{"formula": "cubic AuBi3", "sg": "Pm-3m, cubic", "xc": "LDA", "volume [Å³/atom]": 26.2}